DFT results

[GGA-PBE] tin selenide SnSe₂, two-dimensional (2D) nanosheet: valence band maximum below the vacuum level = 6.0 eV
[GGA-PBEsol] SnGeSeS₃ (P1, triclinic), -0.5% axial strain in the [001] direction (remark: doubtful): hole effective mass (harmonic mean over directions) = 0.514 m_0